Simulation summary

r²SCAN+rVV10 gives K2Cr2GeSe6 (C2/m) a mean Bader basin volume V$_{Bader}$ of K of 22.0 Å3, a mean Bader basin volume V$_{Bader}$ of Cr of 10.7 Å3, a mean Bader basin volume V$_{Bader}$ of Ge of 13.0 Å3 and a mean Bader basin volume V$_{Bader}$ of Se of 31.8 Å3.
r²SCAN gives Ti$_{3}$RhSi$_{3}$ (Cmcm) a mean Bader basin volume V$_{Bader}$ of Ti of 10.7 Å3, a mean Bader basin volume V$_{Bader}$ of Rh of 19.9 Å3 and a mean Bader basin volume V$_{Bader}$ of Si of 17.1 Å3.
r²SCAN+rVV10 gives Sn3AsTeS (P21/m) a mean Bader basin volume V$_{Bader}$ of Sn of 26.4 Å3, a mean Bader basin volume V$_{Bader}$ of As of 30.8 Å3, a mean Bader basin volume V$_{Bader}$ of Te of 35.9 Å3 and a mean Bader basin volume V$_{Bader}$ of S of 28.3 Å3.
r²SCAN gives Cu4CoGe2S7 (C2) a mean Bader basin volume V$_{Bader}$ of Cu of 13.5 Å3, a mean Bader basin volume V$_{Bader}$ of Co of 12.8 Å3, a mean Bader basin volume V$_{Bader}$ of Ge of 13.5 Å3 and a mean Bader basin volume V$_{Bader}$ of S of 22.9 Å3.
r²SCAN predicts that Sc2MnGa5 (I4/mmm) has a mean Bader basin volume V$_{Bader}$ of Sc of 11.2 Å3, a mean Bader basin volume V$_{Bader}$ of Mn of 15.8 Å3 and a mean Bader basin volume V$_{Bader}$ of Ga of 19.3 Å3.
r²SCAN+rVV10 predicts that C16H13BrOS (Cc) has a mean Bader basin volume V$_{Bader}$ of C of 10.5 Å3, a mean Bader basin volume V$_{Bader}$ of H of 6.1 Å3, a mean Bader basin volume V$_{Bader}$ of O of 19.2 Å3, a mean Bader basin volume V$_{Bader}$ of S of 26.8 Å3 and a mean Bader basin volume V$_{Bader}$ of Br of 37.9 Å3.
r²SCAN predicts that InGa7As8 (F-43m) has a mean Bader basin volume V$_{Bader}$ of In of 21.9 Å3, a mean Bader basin volume V$_{Bader}$ of Ga of 16.9 Å3 and a mean Bader basin volume V$_{Bader}$ of As of 29.3 Å3.
r²SCAN predicts that ZrFe$_{2}$BC (Cmcm) has a mean Bader basin volume V$_{Bader}$ of Zr of 11.9 Å3, a mean Bader basin volume V$_{Bader}$ of Fe of 10.4 Å3, a mean Bader basin volume V$_{Bader}$ of B of 10.6 Å3 and a mean Bader basin volume V$_{Bader}$ of C of 11.6 Å3.
r²SCAN gives RbPb2P5O15 (Pc) a mean Bader basin volume V$_{Bader}$ of Rb of 25.4 Å3, a mean Bader basin volume V$_{Bader}$ of Pb of 22.5 Å3, a mean Bader basin volume V$_{Bader}$ of P of 2.9 Å3 and a mean Bader basin volume V$_{Bader}$ of O of 16.2 Å3.
r²SCAN+rVV10 gives HgS (Fddd) a mean Bader basin volume V$_{Bader}$ of Hg of 29.6 Å3 and a mean Bader basin volume V$_{Bader}$ of S of 28.4 Å3.
r²SCAN+U predicts that CuVO$_{3}$F (P$\bar{1}$) has a mean Bader basin volume V$_{Bader}$ of Cu of 9.5 Å3, a mean Bader basin volume V$_{Bader}$ of V of 6.4 Å3, a mean Bader basin volume V$_{Bader}$ of O of 12.5 Å3 and a mean Bader basin volume V$_{Bader}$ of F of 12.2 Å3.
r²SCAN predicts that NaGa(SeO$_{3}$)$_{2}$ (Pnma) has a mean Bader basin volume V$_{Bader}$ of Na of 9.2 Å3, a mean Bader basin volume V$_{Bader}$ of Ga of 7.0 Å3, a mean Bader basin volume V$_{Bader}$ of Se of 14.6 Å3 and a mean Bader basin volume V$_{Bader}$ of O of 14.1 Å3.
r²SCAN predicts that Ba$_{2}$AlGe$_{2}$ (Ibam) has a mean Bader basin volume V$_{Bader}$ of Ba of 31.4 Å3, a mean Bader basin volume V$_{Bader}$ of Al of 10.9 Å3 and a mean Bader basin volume V$_{Bader}$ of Ge of 43.5 Å3.
r²SCAN+U+rVV10 gives Rb3NaMn2Br8 (P-3m1) a mean Bader basin volume V$_{Bader}$ of Rb of 31.5 Å3, a mean Bader basin volume V$_{Bader}$ of Na of 8.9 Å3, a mean Bader basin volume V$_{Bader}$ of Mn of 14.8 Å3 and a mean Bader basin volume V$_{Bader}$ of Br of 44.2 Å3.
r²SCAN gives Pt$_{5}$P$_{2}$ (C2/c) a mean Bader basin volume V$_{Bader}$ of Pt of 16.9 Å3 and a mean Bader basin volume V$_{Bader}$ of P of 11.8 Å3.
r²SCAN predicts that Ba3In4Sn2 (C2/m) has a mean Bader basin volume V$_{Bader}$ of Ba of 31.1 Å3, a mean Bader basin volume V$_{Bader}$ of In of 35.2 Å3 and a mean Bader basin volume V$_{Bader}$ of Sn of 42.5 Å3.
r²SCAN+U+rVV10 gives CsMgVCl$_{6}$ (C2) a mean Bader basin volume V$_{Bader}$ of Cs of 38.6 Å3, a mean Bader basin volume V$_{Bader}$ of Mg of 5.4 Å3, a mean Bader basin volume V$_{Bader}$ of V of 9.3 Å3 and a mean Bader basin volume V$_{Bader}$ of Cl of 31.4 Å3.
r²SCAN+rVV10 predicts that 4Hb-tantalum(IV) sulfide has a mean Bader basin volume V$_{Bader}$ of Ta of 12.4 Å3 and a mean Bader basin volume V$_{Bader}$ of S of 22.8 Å3.
r²SCAN gives Pt$_{2}$AgZn$_{3}$ (P4/mmm) a mean Bader basin volume V$_{Bader}$ of Pt of 18.4 Å3, a mean Bader basin volume V$_{Bader}$ of Ag of 17.7 Å3 and a mean Bader basin volume V$_{Bader}$ of Zn of 11.2 Å3.
r²SCAN predicts that Y$_{2}$ZrCo (Pnma) has a mean Bader basin volume V$_{Bader}$ of Y of 19.3 Å3, a mean Bader basin volume V$_{Bader}$ of Zr of 28.5 Å3 and a mean Bader basin volume V$_{Bader}$ of Co of 28.7 Å3.
r²SCAN+U predicts that NaSr$_{3}$UO$_{6}$ (R$\bar{3}$c) has a mean Bader basin volume V$_{Bader}$ of Na of 8.5 Å3, a mean Bader basin volume V$_{Bader}$ of Sr of 17.6 Å3, a mean Bader basin volume V$_{Bader}$ of U of 14.6 Å3 and a mean Bader basin volume V$_{Bader}$ of O of 16.6 Å3.
r²SCAN+rVV10 gives Ba$_{2}$CaPd$_{4}$Bi$_{3}$ (P$\bar{4}$m2) a mean Bader basin volume V$_{Bader}$ of Ba of 27.7 Å3, a mean Bader basin volume V$_{Bader}$ of Ca of 14.7 Å3, a mean Bader basin volume V$_{Bader}$ of Pd of 25.4 Å3 and a mean Bader basin volume V$_{Bader}$ of Bi of 30.0 Å3.
r²SCAN+U predicts that Li$_{4}$CoTiO$_{6}$ (C2) has a mean Bader basin volume V$_{Bader}$ of Li of 2.8 Å3, a mean Bader basin volume V$_{Bader}$ of Co of 6.6 Å3, a mean Bader basin volume V$_{Bader}$ of Ti of 6.6 Å3 and a mean Bader basin volume V$_{Bader}$ of O of 12.8 Å3.
r²SCAN+rVV10 predicts that NiThI (C2/m) has a mean Bader basin volume V$_{Bader}$ of Ni of 17.1 Å3, a mean Bader basin volume V$_{Bader}$ of Th of 24.1 Å3 and a mean Bader basin volume V$_{Bader}$ of I of 44.4 Å3.